With HSE06 on r²SCAN geometries, we obtain for an O atom (bonded to 2 In, 1 Ga and 1 Zn at 1.87 to 2.43 Å) in low-density non-crystalline InGaZnO4 (mass density 5.53 g/cm³) (defect-free, quenched sample 4) (remark: such values missed their lab check; a learned potential made the glass) a ¹⁷O NMR quadrupolar coupling parameter C_Q of -2.86 MHz.

With r²SCAN with semicore states, we obtain for an O atom (bonded to 2 In and 1 Ga at 1.82 to 2.15 Å) in amorphous multicomponent oxide with In, Ga and Zn cations in a mole ratio of 1:1:2 (defect-free, quenched sample 1) (remark: such values missed their lab check; a learned potential made the glass) a ¹⁷O NMR quadrupolar coupling parameter C_Q of 5.08 MHz.

Calculations on vacancy-mediated migration of sodium in WSi2 (I4/mmm, tetragonal) (on Si's site, paired with a vacancy of Si) with optB86b-vdW on r²SCAN geometries (remark: not checked against measurements; activation energies built on it missed their lab check) yield an activation energy for migration within the (001) plane of 0.90 eV, an E_m (3D), upper bound of 1.72 eV and a highest saddle-point energy for solute jumps, relative to the most stable solute–vacancy pair of 0.24 eV.

With one-shot HSE06 on r²SCAN+rVV10 orbitals and geometries, we obtain for a free-standing (011) slab of monoclinic (P21/c) HfO2 with 8 cation layers (with 1 × (O replaced by NH) on each face per 37 Å² cell) (remark: not checked against measurements; sensitive to the arrangement of H; the k-mesh can miss a band edge) an electron affinity (EA) based on the bulk conduction band edge, averaged over the top and bottom surfaces of 1.38 eV.

Calculations on the CCHCHCCCHO + O → CCHCHCCCO + OH reaction with all species adsorbed on Mo(111) with optB88-vdW//rev-vdW-DF2 (remark: not checked against measurements) yield a reaction energy at infinite separation of the adsorbed species of 0.40 eV.

Calculations on the decomposition of chemisorbed or physisorbed CH3C(C)N to surface-bound CH3CC and N on Al/Ni-terminated NiAl(110) with harmonic transition-state theory on r²SCAN+rVV10//rev-vdW-DF2 (remark: the same calculation in rev-vdW-DF2 missed its lab check on barriers) yield a log10 k_fwd (s⁻¹) at 200 °C of 0.6, a log10 k_fwd (s⁻¹) at 300 °C of 2.9, a log10 k_fwd (s⁻¹) at 400 °C of 4.6 and a 300 °C reverse rate constant per site at unit coverages, log10(k/s⁻¹) of 1.1.

Calculations on the reaction OH* + MeSO3H → O3SMe* + H2O (surface group's replacement) on hydroxylated cubic bixbyite In2O3(111) with 3.4 bridging OH groups per nm² (1.78 nm² cell) with rev-vdW-DF2//r²SCAN+rVV10 (remark: not checked against measurements; a barrierless path may exist; a higher saddle may lie on the way; a lower path may exist; the product isn't quite the equation's; the saddle covers only a later part of the step) yield an activation barrier relative to the start of the reaction pathway of 0.11 eV, a ΔE_TS with reactants at infinite separation as reference of -1.83 eV, a barrier for the back reaction of the adsorbed products of 0.25 eV and an overall energy barrier including desorption (largest rise from any state to a later one) of 0.90 eV.

With ωB97M-V//r²SCAN+rVV10, we obtain for the reaction OH* + Hacac → acac* + H2O (Hacac = acetylacetone (enol)) on methyl-terminated amorphous SiO2 with residual OH (2.8 Si-CH3 and 1.4 OH per nm²), a model of SiOCH (1.45 nm² cell) (remark: r2SCAN+rVV10 missed its lab check on barriers; a higher saddle may lie on the way; a lower path may exist; one patch of a glass that a learned potential made; the slab may have a lower form) a ΔE‡ (from the adsorbed state) of 1.27 eV and a ΔE‡ relative to the separated reactants of 0.39 eV.

Calculations on Ti segregant at the coincidence interface between Mo(110) and β-Si3N4(0001) (substituting on the most compressed Mo site, one solute atom per 1.05 nm², matched at 15:2 surface cells, rotated by 19.5°, Si3N4 strained by 3.6% and 1.5%) with r2SCAN (remark: not checked against measurements; an idealized interface, with no sites tried inside the Si3N4) yield an energy change on moving the solute from a substitutional site in bulk Mo to the segregation site of -0.66 eV.

Calculations on Ga in place of one W atom 3.1 Å below the W(100) surface with RPBE on rescaled rev-vdW-DF2 geometries (remark: the same calculation in rev-vdW-DF2 missed its lab check on pure metals) yield a substitution energy E_sub with GaH3 gas minus 3/2 H2 as the Ga reservoir and solid W as the W reservoir of -0.45 eV and a segregation energy E_seg with respect to the same type of site at a depth of 4.6 Å (negative if this site is favoured) of -0.41 eV.

With HSE06 at r²SCAN's lattice, we obtain for interstitial H in 4H-SiC (P63mc) (4H polytype, charge -1, C3v symmetry, local vibrational mode: the highest of 2) a harmonic wavenumber for a supercell of 96 lattice sites with single-k-point sampling of 1502 cm^-1.

Calculations on the fcc Cu (bottom) / fcc Ir (top) interface on (111) planes (listed from the bottom up, matched at 13:12 surface cells, strained by up to 1.7%, each crystal's close-packed rows turned from the last one's by 16°) with PBEsol + SOC + Landauer transport (remark: the same calculation in r2SCAN missed its lab check; an idealized interface) yield a resistance-area product of 0.496 fΩ m², an average reflection probability R for electrons incident from the lower Cu side of 25.7 %, a mean reflection coefficient for electrons arriving from the top Ir layer of 56.0 % and a Landauer G/A of 0.8240 ×10¹⁵ S/m².

With DD-PBE0, we obtain for an O vacancy in amorphous In-Ga-Zn oxide (In:Ga:Zn = 2:1:2) (Fermi level at the conduction band minimum, against ½O2) (remark: a learned potential made the glass; not checked against measurements) a standard deviation over samples of the minimum E_form plus long-range migration barrier, charge state +2 of 0.13 eV.

With optB86b-vdW on r²SCAN geometries, we obtain for vacancy-mediated migration of aluminum in NbC (Fm-3m, cubic) (on Nb's site, paired with a vacancy of Nb) (remark: not checked against measurements; activation energies built on it missed their lab check) a migration barrier in all three dimensions of 4.71 eV and a highest saddle-point energy for solute jumps, relative to the most stable solute–vacancy pair of 2.06 eV.

Calculations on Si-Si bond cleavage in SiH(SiH3)(OH)-SiH3 (a cluster model of silicon) by F⁻ in aqueous solution (3 further explicit waters, etchant at 1 mol/L, associative path) with LC-ωPBE-D3(BJ)/SMD//B3LYP-D4 (remark: this method missed its lab check) yield a ΔG_RC relative to isolated reactants (T = 25 °C) of 24.0 kJ mol⁻¹, a ΔG‡(TS1) vs. separated reactants (Si–F formation, 25 °C) of 51.4 kJ mol⁻¹, a relative Gibbs energy of intermediate 1 (adduct, 25 °C, separated reactants = 0) of 40.8 kJ mol⁻¹, a ΔG(IM2) relative to isolated reactants (bond cleaved, new group on central atom, T = 25 °C) of 71.0 kJ mol⁻¹ and a free energy of the product complex with respect to the isolated reactants at 25 °C of -44.9 kJ mol⁻¹.

With HSE06 on r²SCAN geometries, we obtain for an O atom (bonded to 3 In; 3.71 Å from the defect) at an O vacancy (charge 0; the missing O was bonded to 1 In, 1 Ga and 1 Zn; nearest metals Ga at 1.6 Å, Zn at 1.7 Å, In at 2.3 Å, In at 3.0 Å and Zn at 3.1 Å) in amorphous multicomponent oxide with In, Ga and Zn cations in a mole ratio of 4:2:3 (remark: such values missed their lab check; a learned potential made the glass) a ¹⁷O NMR quadrupolar coupling parameter C_Q of 4.52 MHz.